We ran GGA-PBEsol on LaScGa<sub>2</sub>(110) (space group Fm-3m, cubic) (t<sub>film</sub> = 12.5 Å) and found that its surface energy γ is 1.1 J m-2.

When Fe<sub>5</sub>CoPt<sub>4</sub>(110) (space group Pmmm, orthorhombic) (t<sub>film</sub> = 4.3 Å) is calculated with vdW-DF2, the total magnetic moment per atom is 1.8 μB per atom.

When Sr<sub>2</sub>Ag<sub>2</sub>Ge(010) (space group C2/c, monoclinic) (t<sub>film</sub> = 6.0 Å) is calculated with SOGGA, the workfunction is 2.8 eV.

We ran SCAN on GaAl<sub>2</sub>P<sub>3</sub>(010) (space group Cmc2<sub>1</sub>, orthorhombic) (t<sub>film</sub> = 10.0 Å) (remark: doubtful: it includes the strain energy of another functional's geometry) and found that its surface energy γ is 0.9 J m-2.

When MgTiCuIn(110) (space group P4mm, tetragonal) (t<sub>film</sub> = 4.3 Å) is calculated with r²SCAN, the mean NN distance is 2.601 Å, the extent of the slab's atomic coordinates along the surface normal is 2.571 Å and the closest atom–atom distance is 2.427 Å.

When NaLiCa<sub>2</sub>In<sub>2</sub>F<sub>12</sub> (space group P3, trigonal) is calculated with PBEsol+D3(BJ) (remark: doubtful: it includes the strain energy of another functional's geometry), the formation energy per atom is -3.1 eV per atom.

When the neutral hydrogen interstitial (H<sub>i</sub>) in Sr<sub>3</sub>Ca<sub>2</sub>Al<sub>5</sub>Sn (space group P-6m2, hexagonal) (relative to the pure elements, supercell of 33 atoms) is calculated with r²SCAN, the E<sub>form</sub> is -0.4 eV.

When selenium replacing tellurium (Se<sub>Te</sub>) (site 1 of 3) in Cd<sub>6</sub>STe<sub>5</sub> (space group C222, orthorhombic) (substitution level 1/20) is calculated with DFT-LDA, the calculated largest gap near E<sub>F</sub> is 0.420 eV and the calculated occupied-unoccupied gap is 0.420 eV.